Simulation summary

compound  symmetry  case  measured  method  remark  result
In4AsN2Sb  Pmm2  -  -  PET-MAD-S 1.6 (machine-learned potential)  -  atomic volume 22 A^3/atom
ordered Ge0.25Sn0.25Si0.5O2  Immm, orthorhombic  -  -  DFT (PBE)  -  static dielectric constant 16
ordered Ge2.5Si1.5C(0 1 0) surface  Cm, monoclinic  7.3-Å-thick slab  -  DFT (PBE)  -  nearest-neighbor distance averaged over all atoms 2.118 Å; geometric slab thickness excluding atomic radii 7.154 Å; shortest nearest-neighbor distance 1.829 Å
ReWTa2S8  Pmm2, orthorhombic  -  -  PBE+D3(BJ)  -  DOS near E_F (about ±0.4 eV) 0.217 states/eV per atom
LiCs2SbCl6  P4/mmm, tetragonal  -  -  HSE06@PBE  -  computed energy gap 1.6 eV
B4 MgSe(11-20) surface  -  4.2-Å-thick slab  bulk MgSe (zinc blende, F-43m): band gap 4.05 eV (300 K)  HSE06@PBE  -  computed energy gap 4.0 eV
Zr3RuW2Si3  Amm2  -  -  MACE-MPA-0 (machine-learned potential)  -  ΔH_f -0.7 eV per atom
Al3Ti  -  film, in (100) orientation,, approx. thickness 10 Å, Ag instead of the outermost Al  -  RPBE  -  work function 3.9 eV
Sc2SrBa2S6  I4mm, tetragonal  -  -  DFT (PBEsol)  -  m_e* 0.92 m_0
VPt3Se8  P-3m1  sheet, 2 layers  -  PBE+D3(BJ)  -  DOS near E_F (about ±0.2 eV) 0.344 states/eV per atom; near-E_F spin polarization 70.88 %; largest on-site spin moment 1.440 μ_B
PtMnSe2S2  -  nanosheet  -  DFT (LDA)  doubtful: it includes the strain energy of another functional's geometry  ΔH_f -0.3 eV per atom
ordered WS1.5Se0.5  Pmn21, orthorhombic  nanosheet, 1-layer  -  HSE03  -  computed energy gap 2.2 eV